formula & symmetry & system & method & result \\
\hline
the reaction Co(iPr-amd)2* → Co(CH3CH(CH3)NC(CH2)NCH(CH3)CH3)(iPr-amd)* + H* on Si-terminated CoSi2(111) precovered with 6.1 H per nm² & - & 1.49 nm² cell, iPr-amd: N,N'-diisopropylacetamidinate & rev-vdW-DF2 & C-H distance in the transition state (breaking bond) 1.65 Å; magnitude of the transition state's imaginary frequency (rigid slab) 940 cm-1; net Bader charge on the adsorbate in the transition state -1.23 e; zero-point correction to the forward barrier -0.21 eV \\
rutile SnO2 & P42/mnm & N on O's site next to Sb on Sn's site, charge +1, spin 1/2, about Cs symmetry, nucleus: Sb with 5 O at 1.98 to 2.01 Å and 1 N at 2.07 Å, part of the defect, 2.07 Å from the atom with the most spin & HSE06 & quadrupole coupling eQVzz/h of ¹²¹Sb 125 MHz; field-gradient asymmetry η 0.08; net spin on the atom (in its Voronoi cell) -0.006 electrons; net s spin on the atom (in its PAW sphere) -0.006 electrons; net p spin on the atom (in its PAW sphere) -0.010 electrons; net d spin on the atom (in its PAW sphere) 0.001 electrons \\